formula & system & method & remark & result \\
\hline
OH- and NH-terminated β-Si$_{3}$N$_{4}$(0001) (6.0 OH/nm², 6.0 NH/nm²) & reaction O-H* + Ru(dmbd)(CO)3 → O-Ru(CO)3(dmbd·H)* (Ru(dmbd)(CO)3 = tricarbonyl(2,3-dimethylbutadiene)ruthenium), 10 Pa gas pressure, 1.50 nm² cell & transition-state theory on ωB97M-V//r2SCAN+rVV10 & r2SCAN+rVV10 missed its lab check on sticking probabilities; the saddle may be that of another motion; the slab has a lower form & Arrhenius parameter E$_{a}$ for the rate constant from the adsorbed state at 250 °C 1.23 eV; log10 of the forward rate constant from the adsorbed state (s⁻¹) at 250 °C 0.7; base-10 logarithm of the reverse rate coefficient in s⁻¹ at 250 °C 3.8; lg(r$_{f}$ / s⁻¹) per site, reverse reaction excluded, T = 250 °C -7.7 \\
clean W(110) surface & reaction [C4H10O3P]H* + Hf(OtBu)4 → [C4H10O3P]Hf(OtBu)3* + tBuOH (Hf(OtBu)4 = tetrakis(tert-butoxo)hafnium) at a full inhibitor layer of butylphosphonic acid (bound by BuPO3H2 → PC4H10O3* + ½ H2; 5.4 per nm²), 10 Pa gas pressure, 1.48 nm² cell & transition-state theory on optB88-vdW//r2SCAN+rVV10 & not checked against measurements; a lower path may exist; from a constrained structure, not a true saddle; with estimated vibrations & Arrhenius parameter E$_{a}$ for the rate constant from the adsorbed state at 250 °C 6.21 eV; log10 of the forward rate constant from the adsorbed state (s⁻¹) at 250 °C -50.1; log10 of the reaction probability per surface collision at 250 °C -60.4 \\
methyl-terminated amorphous SiO$_{2}$ with residual OH (2.8 Si-CH$_{3}$ and 1.4 OH per nm²), a model of SiOCH & reaction O-[C3H9Si]* + AlCl3 → O-AlCl2* + [C3H9Si]Cl at a full inhibitor layer of (dimethylamino)trimethylsilane (bound by SiMe3(NMe2) + H* → SiC3H9* + C2H7N; 0.7 per nm²), 10 Pa gas pressure, 1.45 nm² cell & transition-state theory on optB88-vdW//r2SCAN+rVV10 & not checked against measurements; one patch of a glass that a learned potential made; the slab may have a lower form; with estimated vibrations & Arrhenius parameter E$_{a}$ for the rate constant from the adsorbed state at 250 °C 1.28 eV; log10 of the forward rate constant from the adsorbed state (s⁻¹) at 250 °C 0.7; base-10 logarithm of the reverse rate coefficient in s⁻¹ at 250 °C 1.4; Arrhenius activation energy for desorption of the gaseous product at 250 °C 1.16 eV; 250 °C desorption rate constant of the gaseous product, as log10(k/s⁻¹) 8.1; log10 of the reaction probability per surface collision at 250 °C -6.2 \\
clean Ru(0001) surface & reaction acetone → C3H5O* + H* (by C-H scission), 10 Pa gas pressure, 1.01 nm² cell & transition-state theory on r2SCAN+rVV10 & this method missed its lab check on sticking probabilities & Arrhenius parameter E$_{a}$ for the rate constant from the adsorbed state at 250 °C 0.20 eV; log10(A / s⁻¹) for the reaction from the adsorbed state at 250 °C 12.9; log10 of the forward rate constant from the adsorbed state (s⁻¹) at 250 °C 11.0; base-10 logarithm of the reverse rate coefficient in s⁻¹ at 250 °C 3.5; log10 of the reaction probability per surface collision at 250 °C 0.0 \\